Calculated properties

crystal; space group; case; theory; remark; result
YFeC2; P4/nmm; -; rVV10; without LO-TO splitting; highest zone-center phonon frequency 1077 cm⁻¹
CrWN2; No. 25; (001)-plane biaxial strain: -0.8%; r²SCAN; -; "lattice constant a 2.734 Å; lattice constant b 2.765 Å; lattice constant c 4.828 Å; density 12.01 g/cm³; mean distance to the nearest neighbour 2.097 Å; shortest distance from W to its first shell of neighbours 2.115 Å"
Na6PNbS8; No. 115; -; HSE06; -; theoretical band gap 3.8 eV
CuCo2Ni; I-4m2; -; PET-OMat-S (machine-learned potential); -; "shear modulus (Hill average) 78.29 GPa; Young's modulus (Hill average) 205.7 GPa; elastic constant C11 242.4 GPa; elastic constant C12 145.8 GPa; elastic constant C13 160.8 GPa; elastic constant C33 238.4 GPa"
BaCrO4; No. 88; -0.5% axial strain in the [100] direction; TM; doubtful; hole mass (harmonic mean over directions) 2.461 m_e
Co3PtCu4; No. 10; (001)-plane biaxial strain: -0.8%; PBEsol; -; volume 12 Å³ per atom
PSF3; No. 31; under 8 GPa; vdW-DF-cx; -; hole mass (harmonic mean over directions) 1.387 m_e
BaIrBi2; No. 63; -; PBEsol; -; theoretical band gap 0.0 eV